Computed values

diamond cubic Si in Fd-3m, Mo on Si's site, charge -1, spin 1/2, about D2d symmetry, nucleus: Si with 4 Si at 2.35 to 2.36 Å, 3.87 Å from the atom with the most spin, mean of 4 alike by r2SCAN on HSE06 geometries (remark: the isotropic part lacks core polarization) => isotropic HFCC of ²⁹Si -39.1 MHz, anisotropic HF interaction constant b for ²⁹Si (defined by A∥ = a + 2b) -2.31 MHz